Simulation summary

At the HSE06 level, vanadium (V, which isn't a vacancy) on Si's site in 3C-SiC (F-43m) (3C polytype, charge -1, spin 1, about Td symmetry, nucleus: C with 4 Si at 1.87 to 1.89 Å, 4.78 Å from the atom with the most spin, mean of 12 alike) shows a principal ¹³C hyperfine value (smallest in size) of 0.60 MHz, a principal ¹³C hyperfine value (middle in size) of 0.66 MHz, a principal ¹³C hyperfine value (largest in size) of 1.10 MHz and a core-polarization part of the isotropic ¹³C hyperfine coupling of 0.04 MHz.